formula, case, theory, remark, result
"wurtzite GaN doped with Hf (18.8% of cation sites), charge-compensated by cation vacancies (6.25% of cation sites)", "σ = 0, Ga36Hf9N48 SQS (one configuration), lowest path found for P reversal of 48 f.u., no constraint on the path", DFT (LDA), not checked against measurements, activation barrier for ferroelectric switching 70.4 meV per formula unit
wurtzite GaN alloyed with Gd at 16.7% of the cation sites, "film orientation (0001), -2% biaxial strain, single quasi-random Ga40Gd8N48 supercell, lowest unconstrained path located for switching 48 formula units", DFT (LDA), not checked against measurements, activation barrier for ferroelectric switching 97.4 meV per formula unit
"Gd,Ti-codoped polar orthorhombic (Pca2_1) Hf0.5Zr0.5O2 with Gd on 12.5% and Ti on 6.25% of the cation sites and compensating vacancies on 3.12% of the O sites", "σ = 0, Hf13Zr13Gd4Ti2O62 SQS (one configuration), lowest path found for P reversal of 32 f.u., no constraint on the path", r2SCAN+rVV10, not checked against measurements; the polar phase is strongly distorted, activation barrier for ferroelectric switching 62.4 meV per formula unit
polar o-HfO2 co-doped on the cation sublattice with Ga (12.5%) and Ta (12.5%), "0 GPa, one Hf24Ga4Ta4O64 quasirandom supercell, spatially uniform +P to −P switching, tetragonal pathway", DFT (LDA), not checked against measurements; the tetragonal structure is distorted, activation barrier for ferroelectric switching 27.7 meV per formula unit; total energy change on polarization reversal with the dopant configuration frozen -6.1 meV per formula unit; half of the polarisation reversal 2P_s along the c-axis 49.2 μC cm⁻²
Mg-substituted polar orthorhombic ZrO2 with Mg on 3.12% of cation sites and 1.56% of the O sites vacant to compensate it, "(111) epitaxial film, biaxial strain of -2%, alloy modelled by one Zr31MgO63 SQS, spatially uniform switching where the spacer layers turn polar and the polar layers turn into spacers", DFT (LDA), not checked against measurements, activation barrier for ferroelectric switching 39.0 meV per formula unit; total energy change on polarization reversal with the dopant configuration frozen 29.4 meV per formula unit; half of the polarisation reversal 2P_s along the c-axis 54.9 μC cm⁻²
polar orthorhombic (Pca21) Hf0.5Zr0.5O2 with S on 3.12% of the anion sites, "stress-free, one quasi-random Hf16Zr16O62S2 cell, uniform polarization reversal through the tetragonal structure", r2SCAN+rVV10, not checked against measurements; the tetragonal structure is distorted, activation barrier for ferroelectric switching 90.8 meV per formula unit; total energy change on polarization reversal with the dopant configuration frozen 1.5 meV per formula unit; half of the polarisation reversal 2P_s along the c-axis 60.0 μC cm⁻²
wurtzite Al0.67Sc0.33N alloyed with In at 16.7% of the cation sites, "cell relaxed to zero stress, single Al24Sc16In8N48 SQS, all units switched together via the layered hexagonal phase", HSE06 on r2SCAN+rVV10 geometries, not checked against measurements, activation barrier for ferroelectric switching 126.9 meV per formula unit
Ca-substituted polar orthorhombic HfO2 with Ca on 3.12% of cation sites and 1.56% of the O sites vacant to compensate it, "Hf31CaO63 SQS (one configuration), (111) film strained biaxially by -3%, collective polarization reversal, anions crossing the cation planes, Pbcm-mediated", r2SCAN+rVV10, not checked against measurements, activation barrier for ferroelectric switching 137.4 meV per formula unit; total energy change on polarization reversal with the dopant configuration frozen 0.8 meV per formula unit; half of the polarisation reversal 2P_s along the c-axis 64.5 μC cm⁻²; out-of-plane spontaneous polarisation 38.9 μC cm⁻²
"Al,Y-codoped polar orthorhombic (Pca2_1) ZrO2 with Al on 3.12% and Y on 3.12% of the cation sites and compensating vacancies on 1.56% of the O sites", "no applied stress, Zr30AlYO63 quasirandom supercell (one configuration), homogeneous reversal via polar-spacer layer interchange", r2SCAN+rVV10, not checked against measurements, activation barrier for ferroelectric switching 26.5 meV per formula unit; total energy change on polarization reversal with the dopant configuration frozen 21.6 meV per formula unit; half of the polarisation reversal 2P_s along the c-axis 44.3 μC cm⁻²
O-substituted wurtzite Ga0.75Sc0.25N (anion-site fraction 6.25%) with compensating cation vacancies (cation-site fraction 2.08%), "cell relaxed to zero stress, single Ga35Sc12N45O3 SQS, all units switched together via the layered hexagonal phase", DFT-r2SCAN, not checked against measurements, activation barrier for ferroelectric switching 254.8 meV per formula unit; total energy change on polarization reversal with the dopant configuration frozen 10.7 meV per formula unit
polar orthorhombic (Pca21) Hf0.5Zr0.5O2 with Fe on 18.8% of the cation sites and compensating vacancies on 4.69% of the O sites, "stress-free, one quasi-random Hf13Zr13Fe6O61 cell, uniform polarization reversal with the polar and spacer layers swapping roles", DFT (LDA), not checked against measurements; an electronic state is unsure, activation barrier for ferroelectric switching 61.2 meV per formula unit; total energy change on polarization reversal with the dopant configuration frozen 45.6 meV per formula unit
"ZrO2:Ce (Pca2₁, Ce on 3.12% of cation sites)", "0 GPa, one Zr31CeO64 quasirandom supercell, spatially uniform +P to −P switching, tetragonal pathway", HSE06 on r2SCAN+rVV10 geometries, not checked against measurements, activation barrier for ferroelectric switching 35.9 meV per formula unit
polar orthorhombic (Pca21) Hf0.5Zr0.5O2 with Gd on 6.25% of the cation sites and compensating vacancies on 1.56% of the O sites, "(111) film at +1% biaxial strain, one quasi-random Hf15Zr15Gd2O63 cell, lowest unconstrained path found for polarization reversal in 32 formula units", r2SCAN+rVV10, not checked against measurements, activation barrier for ferroelectric switching 32.1 meV per formula unit
"Al,Ga-codoped polar orthorhombic (Pca2_1) Hf0.5Zr0.5O2 with Al on 3.12% and Ga on 3.12% of the cation sites and compensating vacancies on 1.56% of the O sites", "cell relaxed to zero stress, single Hf15Zr15AlGaO63 SQS, all units switched together through Pbcm, oxygen penetrating the cation planes", HSE06 on r2SCAN+rVV10 geometries, not checked against measurements, activation barrier for ferroelectric switching 167.0 meV per formula unit
wurtzite ZnO alloyed with Be at 25% of the cation sites, "cell relaxed to zero stress, single Zn36Be12O48 SQS, all units switched together via the layered hexagonal phase", DFT-r2SCAN, not checked against measurements, activation barrier for ferroelectric switching 180.2 meV per formula unit; total energy change on polarization reversal with the dopant configuration frozen -3.0 meV per formula unit; half of the polarisation reversal 2P_s along the c-axis 92.0 μC cm⁻²
polar orthorhombic (Pca21) ZrO2 with Ge on 6.25% of the cation sites, "(111) film at +2% biaxial strain, one quasi-random Zr30Ge2O64 cell, uniform polarization reversal through the tetragonal structure", DFT-PBEsol, not checked against measurements; the polar phase is strongly distorted; the tetragonal structure is distorted, activation barrier for ferroelectric switching 19.8 meV per formula unit; total energy change on polarization reversal with the dopant configuration frozen 17.9 meV per formula unit; half of the polarisation reversal 2P_s along the c-axis 37.6 μC cm⁻²